{"formula": "olivine-type ScLiSiO4", "xc": "DFT-r2SCAN", "self-trapping energy E_ST for electrons [eV]": 0.77, "electron polaron level below the CBM [eV]": 1.92}
{"formula": "AlMgSi10BO24", "sg": "P1", "xc": "DFT-r2SCAN", "self-trapping energy E_ST for electrons [eV]": 1.21, "electron polaron level below the CBM [eV]": 2.95, "energy level below the CBM of an electron self-trapped on Mg [eV]": 2.95}
{"formula": "tetragonal SnTiO3", "xc": "DFT-r2SCAN", "self-trapping energy E_ST for electrons [eV]": 0.12, "electron polaron level below the CBM [eV]": 0.75}
{"formula": "NbKO2", "sg": "R3m", "xc": "DFT-r2SCAN", "remark": "no self-trapped carrier was found", "self-trapping energy E_ST for electrons [eV]": 0.00}
{"formula": "Ti4YSrBaRbO12", "sg": "P2/c", "xc": "DFT-r2SCAN", "self-trapping energy E_ST for electrons [eV]": 0.83, "electron polaron level below the CBM [eV]": 1.97, "energy level below the CBM of an electron self-trapped on Ti [eV]": 1.97}
{"formula": "CaSn(BO3)2", "sg": "R-3", "xc": "DFT-r2SCAN", "self-trapping energy E_ST for electrons [eV]": 0.70, "electron polaron level below the CBM [eV]": 2.39, "energy level below the CBM of an electron self-trapped on Sn [eV]": 2.39}
{"formula": "LiCu3Ti2O6", "sg": "C2/m", "xc": "DFT-r2SCAN", "self-trapping energy E_ST for electrons [eV]": 0.11, "electron polaron level below the CBM [eV]": 0.57}
{"formula": "LiVO2(OH)2", "sg": "P21", "xc": "DFT-r2SCAN", "self-trapping energy E_ST for electrons [eV]": 1.49, "electron polaron level below the CBM [eV]": 2.99, "energy level below the CBM of an electron self-trapped on V [eV]": 2.99}
{"formula": "Ti2Pb6SrBa7O24", "sg": "R32", "xc": "DFT-r2SCAN", "remark": "no self-trapped carrier was found", "self-trapping energy E_ST for electrons [eV]": 0.00}
{"formula": "BaNb2O6", "sg": "Pbcn", "xc": "DFT-r2SCAN", "self-trapping energy E_ST for electrons [eV]": 0.62, "electron polaron level below the CBM [eV]": 1.54, "energy level below the CBM of an electron self-trapped on Nb [eV]": 1.54}
{"formula": "Pb2La2O7", "sg": "Fd-3m", "xc": "DFT-r2SCAN", "remark": "no self-trapped carrier was found", "self-trapping energy E_ST for electrons [eV]": 0.00}
{"formula": "V2O5", "sg": "P4/n", "xc": "r2SCAN+rVV10", "remark": "no self-trapped carrier was found", "self-trapping energy E_ST for electrons [eV]": 0.00}